[GW (G0W0@PBE)] HfZrO4 (Cmmm): calculated smallest direct gap = 5.321 eV
[DFT-PBEsol] Cd5Mg3O8 (P3m1): volume = 14.6 Å³/atom
[PET-OMat-S (machine-learned potential)] NiPdCs4As4 (C2/m) (remark: without LO-TO splitting): highest zone-center phonon frequency = 309 cm-1
[hybrid DFT (HSE06)] Cs2BiVO4 (C2): largest spin moment on one atom = 1.676 μB
[DFT (r2SCAN)] CdMgSSe (P3m1), biaxially strained by -0.8% in the (10-10) plane: static dielectric constant = 7.8
[SevenNet-l3i5 (machine-learned potential)] GaNi3Mg2 (R-3m): lowest optical phonon at the zone centre (negative if imaginary) = 105.8 cm⁻¹
[DFT-PBEsol] VTi3O8 (C2/m), uniaxial strain ε = -1.5% along [010]: net magnetic moment = 0.08 μB/atom
[rev-vdW-DF2] WMoBi2I2 (P-6m2): volume = 25.4 Å³/atom
[DFT-PBE] WC-type chromium monocarbide: density of states within about 0.2 eV of the Fermi level = 0.325 states/eV per atom, mean Fermi velocity = 3.614 10⁵ m/s
[DFT (r2SCAN)] tetragonal PTO (remark: doubtful): calculated smallest direct gap = 2.941 eV
[DFT-PBE] Cr2IBr5, sheet, +1% biaxial strain in its plane: net magnetic moment = 0.75 μB/atom
[MACE-MPA-0 (machine-learned potential)] InAlSc2Y2Sb6 (P2/m): formation energy = -0.57 eV/atom